Simulation summary

* rutile (titania), Al dopant on a Ti site paired with H in an interstitial position, charge -1, spin 1/2, about C1 symmetry, nucleus: Ti with 6 O at 1.87 to 2.05 Å, 2.89 Å from the atom with the most spin: DD-PBE0 on HSE06 geometries (remark: not checked against measurements) ⁴⁷Ti QCC 17.3 MHz